First-principles data

crystal  system  theory  remark  areal number density of film Ti to electrode Ru contacts [per nm²]  smallest interatomic separation between film-side Ti and electrode-side Ru [Å]  average Ti(film)–Ru(electrode) contact distance [Å]
RuO₂(110)/BaTiO₃(001)/RuO₂(110) capacitor (P4mm film, O-terminated electrodes) under short-circuit conditions  11 cation planes thick, ending in TiO2, rutile RuO2 strained to fit the film, abrupt single-domain model, polarity named as it started, at the interface that the polarization points toward  r²SCAN+rVV10  not checked against measurements; the film didn't stay uniform, so its phase and any polarization are only the starting ones  15.3  2.99  3.31